- carbon on the oxygen site near the interface of a-SiO₂ on a-InGaZnO₄, 1.7 Å into the a-InGaZnO₄ from interface 1: HSE06 (remark: one site in one model; one charge is only metastable; the glass itself may hold the carrier; includes a wider rearrangement of the stack; an unsure charge correction; its depth differs with its charge; this method missed its lab check) +6/+4 trap level above the valence band edge of amorphous InGaZnO₄ 2.69 eV